DFT results

orthorhombic Rb4Au2SbBi (space group Amm2), neutral V_{Sb} defect, 32-site supercell; B1WC (remark: doubtful); calculated widest gap in the density of states around EF 0.409 eV; calculated ε(lowest unoccupied) − ε(highest occupied) 0.409 eV; total spin magnetic moment of the cell 1 μ_B